DFT results

With r²SCAN+rVV10, we obtain for InTaS2Se2 (Pm) (remark: doubtful: the gap is so narrow that the bands may be inverted) a directionally averaged hole effective mass (harmonic mean) of 0.383 mₑ.

With rev-vdW-DF2, we obtain for Ge4SSe3 (Pm) (under an applied pressure of 3 GPa) a unit-cell edge length a of 4.188 Å, a lattice parameter b of 3.810 Å, a lattice parameter c of 10.57 Å, a ρ of 5.508 g/cm^3, an average nearest-neighbor distance of 2.528 Å and a smallest first-neighbour distance of germanium of 2.422 Å.

With PBEsol, we obtain for MnFeCo (I4mm) (uniaxially strained by -1% along [110]) (remark: doubtful) a magnetization M of 0.31 Bohr magnetons per atom.

Calculations on HfTiN2 (P-3m1) with r2SCAN yield an E_form of -1.87 eV/atom.

Calculations on CsRbMg2I6 (P-6m2) with PET-MAD-S 1.6+D3(BJ) (machine-learned potential) yield a minimum optical phonon frequency ω_min at the Γ point (imaginary modes negative) of 24.05 1/cm.

Experiment gives SiO2 (P3121) a formation enthalpy of -910.7 kJ/mol (alpha quartz, single crystal, 298.15 K). Calculations on α-quartz SiO2 (P3121) with revPBE+D3(BJ) (remark: doubtful: it includes the strain energy of another functional's geometry) yield an E_form of -2.74 eV/atom.

Calculations on Pb2AlNbO6 (P4/mmm) (+1% isotropic strain within the (100) plane) with PET-OMAD-S (machine-learned potential) yield a total energy per atom referenced to zero strain of 2.504 meV/atom and a mean biaxial stress (tension positive) of 3.249 GPa.

With PBEsol, we obtain for GeSi3O8 (P312) (P312 order with 38% unlike pairs) an E_form of -2.57 eV/atom.

Calculations on Sr2MnFeO6 (Fm-3m) (at 7.5 GPa) with PBE yield an atomic volume of 11.0 Å3/atom.

With HSE06@PBE, we obtain for an ultrathin sheet of InGaS2 (remark: doubtful) an IP of 6.99 eV.

With PBEsol, we obtain for PbZn4Se5 (I4/mmm) (at 4 GPa) an atomic volume of 19.6 Å3/atom.

With PBEsol, we obtain for VTaNbC3 (P-3m1) (P-3m1 site ordering, fraction of unlike pairs = 33%) an average DOS within approximately ±0.4 eV of the Fermi level of 0.405 states/eV per atom and a total-energy difference E − E(ordered P3m1) of -0.839 meV/atom.